Task: estimate the DFT (r2SCAN) result for Au5Si2Bi2 (space group P-1, no. 2).
Answer: gold 5d occupation number per atom 9.6, centre of gravity of the occupied Au 5d states with respect to the Fermi energy -5.03 eV, silicon 3p occupation number per atom 2.9, centre of gravity of the occupied Si 3p states with respect to the Fermi energy -3.98 eV, bismuth 6s occupation number per atom 2.0 and centre of gravity of the occupied Bi 6s states with respect to the Fermi energy -11.06 eV

Task: estimate the DFT (r2SCAN) result for Y8P3NSe4 (space group R-3m, no. 166).
Answer: selenium 4p occupation number per atom 4.7 and centre of gravity of the occupied Se 4p states with respect to the Fermi energy -4.55 eV

Q: What does DFT (r2SCAN) give for pyrite FeS2 (space group Pa-3)?
A: The iron 3d occupation number per atom is 6.9, the centre of gravity of the occupied Fe 3d states with respect to the top of the valence band is -0.96 eV, the sulfur 3p occupation number per atom is 4.3 and the centre of gravity of the occupied S 3p states with respect to the top of the valence band is -4.48 eV.

Q: What does r²SCAN+U give for double perovskite SFWO?
A: The iron 3d occupation number per atom is 6.1, the centre of gravity of the occupied Fe 3d states with respect to the top of the valence band is -3.60 eV, the tungsten 5d occupation number per atom is 3.0, the centre of gravity of the occupied W 5d states with respect to the top of the valence band is -6.04 eV, the oxygen 2p occupation number per atom is 5.1 and the centre of gravity of the occupied O 2p states with respect to the top of the valence band is -4.08 eV.

Q: What does r²SCAN+rVV10 give for C10H9CuN3O6PV (space group P-1)?
A: The copper 3d occupation number per atom is 9.2, the centre of gravity of the occupied Cu 3d states with respect to the top of the valence band is -2.30 eV, the vanadium 3d occupation number per atom is 3.0, the centre of gravity of the occupied V 3d states with respect to the top of the valence band is -4.22 eV, the carbon 2p occupation number per atom is 2.7 and the centre of gravity of the occupied C 2p states with respect to the top of the valence band is -5.24 eV.

Task: estimate the r²SCAN+rVV10 result for Zn3PBr2Cl (space group Pm, no. 6).
Answer: chlorine 3p occupation number per atom 5.7 and centre of gravity of the occupied Cl 3p states with respect to the top of the valence band -3.59 eV

Q: What does r²SCAN+U+rVV10 give for NaW6CCl18 (space group P1)?
A: The tungsten 5d occupation number per atom is 4.5, the carbon 2p occupation number per atom is 3.4, the centre of gravity of the occupied C 2p states with respect to the top of the valence band is -4.08 eV, the chlorine 3p occupation number per atom is 5.3 and the centre of gravity of the occupied Cl 3p states with respect to the top of the valence band is -3.10 eV.

Task: estimate the r²SCAN+U result for GeVO4 (space group I-4, no. 82).
Answer: germanium 4s occupation number per atom 0.5, centre of gravity of the occupied Ge 4s states with respect to the top of the valence band -9.19 eV, germanium 4p occupation number per atom 0.9, centre of gravity of the occupied Ge 4p states with respect to the top of the valence band -6.24 eV, vanadium 3d occupation number per atom 3.0 and centre of gravity of the occupied V 3d states with respect to the top of the valence band -4.21 eV

Task: estimate the DFT (r2SCAN) result for Y5Ag2 intermetallic (space group C2/c, no. 15).
Answer: yttrium 4d occupation number per atom 2.1, centre of gravity of the occupied Y 4d states with respect to the Fermi energy -1.06 eV, silver 4d occupation number per atom 9.7 and centre of gravity of the occupied Ag 4d states with respect to the Fermi energy -5.36 eV

Q: What does DFT (r2SCAN) give for La2YPt9 intermetallic (space group R-3m, no. 166)?
A: The lanthanum 5d occupation number per atom is 2.2, the centre of gravity of the occupied La 5d states with respect to the Fermi energy is -3.44 eV, the lanthanum 4f occupation number per atom is 0.2, the centre of gravity of the occupied La 4f states with respect to the Fermi energy is -2.54 eV, the yttrium 4d occupation number per atom is 1.8 and the centre of gravity of the occupied Y 4d states with respect to the Fermi energy is -3.10 eV.

Task: estimate the DFT (r2SCAN) result for LaAu4Ga4 intermetallic (space group P42/nmc, no. 137).
Answer: lanthanum 5d occupation number per atom 2.0, centre of gravity of the occupied La 5d states with respect to the Fermi energy -2.53 eV, lanthanum 4f occupation number per atom 0.2, centre of gravity of the occupied La 4f states with respect to the Fermi energy -1.84 eV, gold 5d occupation number per atom 9.5 and centre of gravity of the occupied Au 5d states with respect to the Fermi energy -5.24 eV

Task: estimate the DFT (r2SCAN) result for ZrCo5Ga7 (space group Imm2).
Answer: gallium 4p occupation number per atom 2.3 and centre of gravity of the occupied Ga 4p states with respect to the Fermi energy -4.28 eV

Q: What does r²SCAN+U give for KCuF3 (potassium trifluorocuprate(II)) (space group P4/mbm, no. 127)?
A: The potassium 3p occupation number per atom is 6.0, the centre of gravity of the occupied K 3p states with respect to the top of the valence band is -10.80 eV, the copper 3d occupation number per atom is 9.1, the centre of gravity of the occupied Cu 3d states with respect to the top of the valence band is -2.82 eV, the fluorine 2p occupation number per atom is 5.8 and the centre of gravity of the occupied F 2p states with respect to the top of the valence band is -2.81 eV.

Q: What does r²SCAN+rVV10 give for Cs2PdTeS (space group Imm2, no. 44)?
A: The tellurium 5p occupation number per atom is 4.7, the centre of gravity of the occupied Te 5p states with respect to the top of the valence band is -2.01 eV, the sulfur 3p occupation number per atom is 5.0 and the centre of gravity of the occupied S 3p states with respect to the top of the valence band is -2.15 eV.

Task: estimate the r²SCAN+rVV10 result for ZnAlSn2As4 (space group I-42m).
Answer: zinc 3d occupation number per atom 10, centre of gravity of the occupied Zn 3d states with respect to the Fermi energy -8.29 eV, aluminum 3p occupation number per atom 1.8, tin 5s occupation number per atom 1.4, centre of gravity of the occupied Sn 5s states with respect to the Fermi energy -8.56 eV and tin 5p occupation number per atom 2.2

Q: What does DFT (r2SCAN) give for ScRh4Ge2 (scandium rhodium germanide) (space group Pnma, no. 62)?
A: The germanium 4p occupation number per atom is 2.7 and the centre of gravity of the occupied Ge 4p states with respect to the Fermi energy is -4.40 eV.